| Formula | Space group | System | Theory | Substitution energy [eV] |
|---|---|---|---|---|
| La3TiSb5 | P63/mcm, hexagonal | Ti-site Zr (ZrTi), site fraction 1/4 | GGA-PBEsol | -0.48 |